Simulation summary

orthorhombic VSiAs (Pnma); r2SCAN+rVV10; energy of formation -0.44 eV per atom
monoclinic Ga3P4 (Cm); r2SCAN+rVV10; energy of formation -0.41 eV per atom
rhombohedral VMoS4F (R3m); r2SCAN+rVV10; energy of formation -1.08 eV per atom
wolframite-type InVO4; r²SCAN; energy of formation -2.23 eV per atom
rhombohedral Ba6Ni3Sc2IrO18 (R-3m); HSE06; energy of formation -2.19 eV per atom
monoclinic BaLa2Ga2As4 (Pc); r²SCAN; energy of formation -1.25 eV per atom
hexagonal LiLa2In3 (P6/mmm); r²SCAN; energy of formation -0.59 eV per atom
orthorhombic In2S3 (Immm); r2SCAN+rVV10; energy of formation -0.69 eV per atom [measured: In2S3 (I41/amd): formation enthalpy = -355.8 kJ/mol (298 K)]